First-principles data

r²SCAN predicts that SnCdSiO₅ (C2/c) (-1.6% uniaxial strain along [001]) (remark: without LO-TO splitting) has a top optical phonon of 960 cm⁻¹.